Computed values

pristine W(110), reaction Mo(MeCp)(CO)2(NO) → Mo(MeCp)(CO)(NO)* + CO* (Mo(MeCp)(CO)2(NO) = dicarbonyl(methylcyclopentadienyl)(nitrosyl)molybdenum) at a full inhibitor layer of acetylacetone (enol) (bound by Hacac → C5H7O2* + ½ H2; 2.7 per nm²), cell footprint 1.48 nm², gas pressure set to 10 Pa | transition-state theory on r2SCAN+rVV10 (remark: not checked against measurements; from a constrained structure, not a true saddle; the top may be a constrained point on the way into the layer; with estimated vibrations) | log10(A / s⁻¹) for the reaction from the adsorbed state at 250 °C 8.9 | log10 of the rate constant from the adsorbed state in s⁻¹ at 250 °C -13.8
OH-terminated amorphous SiO$_2$ (4.1 OH nm⁻²), reaction O-H* + Ru(tmm)(CO)3 → O-Ru(CO)3(tmm·H)* (Ru(tmm)(CO)3 = tricarbonyl(trimethylenemethane)ruthenium) at a full inhibitor layer of benzotriazole (bound by benzotriazole + OH* → C6H4N3* + H2O; 2.1 per nm²), cell footprint 1.45 nm², gas pressure set to 10 Pa | transition-state theory on r2SCAN+rVV10 (remark: not checked against measurements; one patch of a glass that a learned potential made; the slab has a lower form; with estimated vibrations) | log10(A / s⁻¹) for the reaction from the adsorbed state at 250 °C 11.9 | log10 of the rate constant from the adsorbed state in s⁻¹ at 250 °C -1.3